Simulation summary

## regular Si-N bond near the interface of Si3N4 on the polar faces of Al0.25Ga0.75N, 1.1 Å into the amorphous Si3N4 from interface 2, the N face, (000-1), of Al0.25Ga0.75N against Si3N4, total charge 0, reaction: Si-N + H2O → Si-OH + H-N
HISS results
remark: one path at one site in one model; the bonds that change differ from those named; an end point may not be fully relaxed; may include a change elsewhere in the stack; the path dips below its end; not checked against measurements
ΔEFS vs. neutral site + H2O(g): -0.50 eV

## V_O near the SiO2/Al0.25Ga0.75N interface on the polar faces of Al0.25Ga0.75N, 1.1 Å into the amorphous SiO2 from interface 2, the N face, (000-1), of Al0.25Ga0.75N against SiO2, total charge 0, reaction: Si-Si + H2O → Si-OH + H-Si
hybrid DFT (HSE06) results
remark: one path at one site in one model; the bonds that change differ from those named; an end point may not be fully relaxed; the path dips below its end; not checked against measurements
ΔEFS vs. neutral site + H2O(g): 0.10 eV

## unbroken Si-O bond near the SiO2-on-4H-SiC(11-20) interface, 0.2 Å into the 4H-SiC from interface 1, total charge 0, reaction: Si-O + H2O → Si-OH + H-O
DFT (r2SCAN) results
remark: one path at one site in one model; may include a change elsewhere in the stack; the products have a lower arrangement; not checked against measurements
ΔEFS vs. neutral site + H2O(g): 1.69 eV